CoRh2Ir8 in C2/m / r²SCAN / sizes of spin moments (with spin-orbit coupling, Co): 1.94 μB
CuNi2TeO6 in P1 / r2SCAN+U / sizes of spin moments (with spin-orbit coupling, Cu): 0.72 μB / sizes of spin moments (with spin-orbit coupling, Ni): 1.67 μB / net spin moment (with spin-orbit coupling): 1.00 μB per formula unit
Ag3Cd2PuO6 in C2/m / r²SCAN / sizes of spin moments (with spin-orbit coupling, Pu): 2.62 μB
Ba2PuOsO6 in Fm-3m / r²SCAN / sizes of spin moments (with spin-orbit coupling, Pu): 3.72 μB / sizes of spin moments (with spin-orbit coupling, Os): 1.06 μB
CsIn2PuBr6 in P1 / r2SCAN+rVV10 / sizes of spin moments (with spin-orbit coupling, Pu): 4.64 μB / net spin moment (with spin-orbit coupling): 4.86 μB per formula unit
Rb3Y2PuTe6 in C2/m / r2SCAN+rVV10 / sizes of spin moments (with spin-orbit coupling, Pu): 4.79 μB
Ca2NiPtO6 in P21/c / r2SCAN+U / sizes of spin moments (with spin-orbit coupling, Ni): 1.56 μB / sizes of spin moments (with spin-orbit coupling, Pt): 0.36 μB / sizes of spin moments (with spin-orbit coupling, O): 0.11 μB / net spin moment (with spin-orbit coupling): 0.43 μB per formula unit
Ca2NiRhSb2 in Ibam / r²SCAN / sizes of spin moments (with spin-orbit coupling, Ni): 0.45 μB / sizes of spin moments (with spin-orbit coupling, Rh): 0.40 μB
Ca2CrPt4Ge3 in P-4m2 / r²SCAN / sizes of spin moments (with spin-orbit coupling, Cr): 3.23 μB
ZnNpF6·3H2O in C2/c / r2SCAN+U / sizes of spin moments (with spin-orbit coupling, Np): 2.49 μB
K3PbCe3S8 in R-3m / r2SCAN+rVV10 / sizes of spin moments (with spin-orbit coupling, Ce): 0.37 μB / net spin moment (with spin-orbit coupling): 0.95 μB per formula unit
CsEuZnTe3 in Cmcm / r2SCAN+rVV10 / sizes of spin moments (with spin-orbit coupling, Eu): 6.55 μB
MnPtGe in P-6m2 / r²SCAN / sizes of spin moments (with spin-orbit coupling, Mn): 4.05 μB / net spin moment (with spin-orbit coupling): 3.93 μB per formula unit
Hf2ZrNb in P4/mmm / r²SCAN / sizes of spin moments (with spin-orbit coupling, Zr): 0.23 μB / sizes of spin moments (with spin-orbit coupling, Nb): 0.38 μB
KAgNpBr6 in P-31c / r2SCAN+rVV10 / sizes of spin moments (with spin-orbit coupling, Np): 2.83 μB / net spin moment (with spin-orbit coupling): 2.88 μB per formula unit
TaV2MoO6 in R3 / r2SCAN+U / sizes of spin moments (with spin-orbit coupling, V): 2.09 μB / sizes of spin moments (with spin-orbit coupling, Mo): 1.65 μB